Simulation summary

Ti3MoAl2 (Cmmm, #65) by PET-MAD-S 1.6 (machine-learned potential) (remark: without LO-TO splitting) -> highest-frequency Γ mode without LO–TO splitting 372 cm^-1